Computed values

HSE06 hybrid DFT run on InAl3P2As2 in Amm2, neutral Al vacancy (site 1 of 2), 32-atom cell (remark: doubtful: a hybrid seldom loses a moment, so this one has probably kept a false state from its start) finished: calculated largest energy gap near the Fermi level = 0.607 eV, calculated occupied-unoccupied gap = 0.000 eV, net μ_spin per cell = 0.000 μ_B, highest spin moment of any atom = 0.000 μ_B
HSE06 hybrid DFT run on Fe4YbGe2 in P4_2/mnm finished: net magnetic moment μ = 1.5 μB per atom
r2SCAN meta-GGA run on CoCr3Nb2 in R-3m finished: a = 4.750 Å, c-axis lattice parameter = 12.33 Å
DFT (PBEsol) run on Fe7Pt6 in R-3m finished: a = 4.755 Å, c-axis lattice parameter = 25.96 Å, ρ_calc = 15.30 g/cm³, average nearest-neighbor distance = 2.498 Å, minimum interatomic distance = 2.365 Å
GAM run on Au3InSbBi(010) in P2_1/m, 8.2 Å slab finished: calculated bandgap energy = 0.0 eV
r2SCAN meta-GGA run on NiIr9W2 in P4/mmm, v_W (q = 0) center, 48 atoms/cell finished: average displacement of first-nearest-neighbor atoms away from the defect site = -0.007 Å, maximum host-atom displacement = 0.063 Å
DFT (PBEsol) run on Ta2AlLaO8 in Cm, Al_i (q = 0) center, 24 atoms/cell finished: net μ_spin per cell = 0.994 μ_B, highest spin moment of any atom = 0.183 μ_B
DFT (PBEsol) run on ordered CsK0.5Na0.5AuAs in Pm finished: formation energy per atom = -0.4 eV per atom
PET-MAD-S 1.6 (machine-learned potential) run on AlPd2(001) in I4/mmm, 14.8 Å slab finished: specific surface energy = 1.4 J/m2
r2SCAN meta-GGA run on Cu3Sr2O5 in Cmmm, S_O center (site 2 of 3), 1-in-20 replacement finished: electronic density of states near the Fermi level (within about 0.4 eV) = 0.255 states/eV per atom
r2SCAN meta-GGA run on Pt2Ni3 in R-3m, Pd substituting for Pt, 1 in 14 finished: electronic density of states near the Fermi level (within about 0.4 eV) = 0.869 states/eV per atom, spin polarisation in the vicinity of the Fermi level = -60.50 %, net μ_spin per cell = 21.36 μ_B, highest spin moment of any atom = 1.022 μ_B
optB88-vdW run on Zr6VGa2 in P-62m finished: electronic density of states near the Fermi level (within about 0.2 eV) = 1.024 states/eV per atom
PET-MAD-S 1.6 (machine-learned potential) run on Bi5Hf4Sb3 in Fmm2 finished: atomic volume = 26 Å³/atom
r2SCAN meta-GGA run on SnGe5(010) in P2_1/m, H-terminated 6.2 Å slab finished: electron affinity = 3.3 eV
HISS run on Sn2CuLi2, slab model of the (001) surface, ~10 Å thick finished: calculated bandgap energy = 0.0 eV
DFT (PBEsol) run on ordered BeSn0.5Si0.5P2(100) in I-4, 7.8 Å slab finished: work function Φ = 4.9 eV